Computed values

| Crystal | Symmetry | System | Method | Remark | Result |
|---|---|---|---|---|---|
| pristine iridium (111) surface | - | recoil ejection of Ir from the surface, outward impulse perpendicular to the surface on the uppermost Ir atom with 9 Ir–Ir bonds to the slab, recoil energy 9.783 eV, 0 K cell of area 0.76 nm², single simulation | r2SCAN molecular dynamics | - | magnetisation integrated within the Ir's atomic spheres at t = 16.89 fs 0.00 Bohr magnetons; magnetisation integrated within the Ir's atomic spheres at t = 35.63 fs 1.40 Bohr magnetons; magnetisation integrated within the Ir's atomic spheres at t = 52.81 fs 1.68 Bohr magnetons; magnetisation integrated within the Ir's atomic spheres at t = 76.56 fs 1.88 Bohr magnetons; magnetisation integrated within the Ir's atomic spheres at t = 106.38 fs 2.08 Bohr magnetons; magnetisation integrated within the Ir's atomic spheres at t = 142.19 fs 2.33 Bohr magnetons |
| SiH2Cl2 on non-hydrogen-terminated diamond(100)(2×1) with symmetric dimer rows | - | intact molecule, surface coverage 0.99 nm^-2 | RPBE-D3//r2SCAN+rVV10 | the same calculation in r2SCAN+rVV10 missed its lab check; at best metastable, as a reacted form is lower in r2SCAN+rVV10 | E_slab+ads − E_slab − E_ads,free -0.26 eV |
| reaction chd* → cyclo[CH2CHCHCHCHCH]* + H* on Mo(110) precovered with 5.3 I per nm² | - | 1.12 nm² cell, chd: 1,3-cyclohexadiene | harmonic transition-state theory on optB88-vdW//rev-vdW-DF2 | the same calculation in rev-vdW-DF2 missed its lab check on clean surfaces' barriers; the layer rearranges into a higher form than its reference, and a lower one may exist; any barrier to entering the layer is left out; may be too fast, as any rise to the separated fragments isn't counted | log10 of the probability of reaction per impinging gas molecule at 300 °C, provided the layer does not block it -4.8 |
| boron nitride (BN) | F-43m | complex formed by Mg replacing B and Mg replacing B, charge -1, spin 1/2, about C2v symmetry, nucleus: Mg with 4 N at 1.82 to 1.86 Å, part of the defect, 1.86 Å from the atom with the most spin, mean of 2 alike | PBEsol on HSE06 geometries | the isotropic part lacks core polarization | ²⁵Mg isotropic hyperfine coupling constant 3.40 MHz; axial component b of the ²⁵Mg hyperfine tensor (A_∥ = A_iso + 2b) -1.64 MHz |
| indium gallium zinc oxide (ZnInGaO4) | R3m | Gd replacing Ga, BTE-RTA at 300 K, ordered configuration, neutral defect density 1 × 10^20 cm^-3 | r2SCAN + T-matrix and Boltzmann transport | this method missed its lab check; the real, disordered material conducts heat much less well | frequency below which phonons contribute 50% of κ_L 1.4 THz; phonon mean free path ℓ at which the normalised accumulated κ is 50% 210 nm |
| Ru2Al3 | I4/mmm | Ar migration by the interstitial mechanism, in the fastest direction, within the (001) plane, under 1 bar of Ar, as if the solution stayed dilute and no compound formed | PBEsol + harmonic transition-state theory on rescaled r2SCAN geometries and vibrations | not checked against measurements; the small cell strains the interstitial, raising its energy; the small cell strains the saddle, raising its energy; a lower path may have been missed | common logarithm of the permeability coefficient in atoms per metre per second at 100 °C -134.7; common logarithm of the permeability coefficient in atoms per metre per second at 400 °C -68.0; common logarithm of the permeability coefficient in atoms per metre per second at 800 °C -37.1 |
| pristine nickel (111) substrate | - | O atom (in CO; bonded to C) of reacted Mo(CO)6 (split into C5MoO5 (on Ni) and CO (on Ni)), θ = 1.20 nm⁻² | r2SCAN ΔSCF on r2SCAN+rVV10 geometries | its lab check passed, but had no case like this; other products may be lower | O 1s binding energy (referenced to the Fermi level, calibrated to one measured line) 530.71 eV |
| an O vacancy near the interface of orthorhombic Hf0.5Zr0.5O2(100) on amorphous Al2O3 | - | 5.1 Å into the amorphous Al2O3 from interface 1, at a site bonded to 3 Al | HSE06 | one site in one model | integrated spin density in charge state +1 1 Bohr magnetons; shortest Al-Al distance across the vacancy in charge state +1 3.09 angstrom; Hirshfeld spin population of the most spin-polarized atom, Al, charge state +1 0.38 Bohr magnetons |
| gallium zinc oxide (amorphous, 5 Ga per 1 Zn) | - | Zn atom (neighbours O at 1.92, 1.92 and 1.96 Å; H at 1.62 Å; nearest metal Ga at 2.85 Å; 1.62 Å from the defect) at interstitial H (charge -1; as H on metal; nearest metals Zn at 1.6 Å, Ga at 1.8 Å, Ga at 2.7 Å, Ga at 2.8 Å and Ga at 2.8 Å) | LAK ΔSCF on r2SCAN geometries | not checked against measurements; a learned potential made the glass; usually not the lowest form at this charge; without the cell's charged background, about 0.2 eV higher per unit of positive charge | Zn 2p core-level shift (CLS) from the mean Zn binding energy in the pristine film 0.06 eV |
| gaseous GeMe3Br | - | name: bromotrimethylgermane | binary-encounter-Bethe (BEB) theory on G0W0 levels//ωB97X-D3(BJ) | not checked against measurements | Maxwellian-averaged ionization rate coefficient at an electron temperature of 2 eV 4.8e-16 m³/s; Maxwellian-averaged ionization rate coefficient at an electron temperature of 3 eV 4e-15 m³/s; Maxwellian-averaged ionization rate coefficient at an electron temperature of 5 eV 2.6e-14 m³/s; Maxwellian-averaged ionization rate coefficient at an electron temperature of 10 eV 1.3e-13 m³/s |
| polar orthorhombic (Pca21) HfO2 with Sc on 6.25% of the cation sites and compensating vacancies on 1.56% of the O sites | - | (001) film at +1% biaxial strain, one quasi-random Hf30Sc2O63 cell, uniform polarization reversal with oxygen crossing the cation planes, through Pbcm | r2SCAN+rVV10 | - | mean anion displacement between the two polarization states, relative to the cations 0.708 angstrom; mean effective charge of an anion over its switching displacement -2.06 e |
| bixbyite-phase Y2O3(111) after hydroxylation, with 3.1 OH/nm² in bridging positions | - | surface Y atom (bonded to 5 O, and to N of the adsorbate; 1.3 Å below the adsorbate-free surface's top heavy atom; one of 2 alike) beside the adsorbed product of the step O-H* + Ti(NMe2)4 → O-Ti(NMe2)3* + HNMe2, θ = 0.52 nm⁻² | r2SCAN ΔSCF on r2SCAN+rVV10 geometries | its lab check passed, but had no case like this; its calibration, in a metal, may not carry over; the product may have lower forms; less sure for a transition metal in a compound | binding energy E_b of the yttrium 3d5/2 level with respect to the vacuum level of the surface without adsorbates (calibrated to one measured line) 160.05 eV |
| amorphous In-Zn oxide (In:Zn = 2:1) | - | In atom (bonded to 5 O; to 6 O without the defect; 2.00 Å from the defect) at an O vacancy (charge 0; the missing O was bonded to 4 In; nearest metals In at 2.0 Å, In at 2.0 Å, In at 2.5 Å, In at 2.6 Å and In at 3.3 Å) | r²SCAN | not checked against measurements; a learned potential made the glass; it may ionize in a larger cell; includes a lasting rearrangement of the glass; with the core hole its sign may differ | initial-state contribution to the In 1s binding energy shift from the average over In atoms in the defect-free film 0.14 eV; change in the atom's initial-state In 1s binding energy on introducing the defect 0.81 eV |
| Ga/Cl co-substituted rutile TiO2 (1 Ti-site Ga and 1 O-site Cl per 16 f.u.) | - | minimum-energy arrangement among those tried, cell and ions relaxed to zero stress, Cm, a ≤ b along the undistorted rutile axes, single-domain state, fixed cell, 0 K | r2SCAN+rVV10 with PBEsol's Born charges and ε∞ | this method missed its lab check; the rutile cell can't hold a distortion that may lower it; the cell is polar, so this may be a frozen ferroelectric's response; undoped rutile TiO2 comes out much too soft | min. principal dielectric constant (static) 45.7; principal static dielectric constant ε_2 (ε_1 ≤ ε_2 ≤ ε_3) 138; static dielectric constant ε_s (largest principal component) 244 |
| low quartz (silica) | - | complex formed by Al replacing Si and a vacancy on the O sublattice, μ_tot(q = +1) = 0 μB, μ_tot(q = 0) = 1 μB, q = 0 in a metastable atomic configuration | HISS | one charge is never the lowest (negative U); one vibration describes it poorly; such values missed their lab check | dimensionless Huang–Rhys coupling constant S for the defect relaxing in charge state +1 from its charge 0 geometry 60; ħΩ (charge +1, +1/0 configuration coordinate) 27 meV; ħΩ (charge 0, +1/0 configuration coordinate) 37 meV; emission FWHM at 0 K for hole capture in charge state 0 0.68 eV |
| bare Al(111) | - | O atom (bonded to Ru) of intact adsorbed RuO4, coverage 0.91 per nm² | r2SCAN ΔSCF on r2SCAN+rVV10 geometries | not checked against measurements; at best metastable, as a reacted form is lower; a charge-transfer final state, so the main line may lie higher | O 1s BE shift (after adding the work function of the surface without adsorbates, reference: O attached to Ru in RuO4 vapor) -5.64 eV; O 1s BE shift due to final-state effects, referenced to O bound to Ru in RuO4 vapor (WF of the adsorbate-free surface added to the BE) -3.34 eV |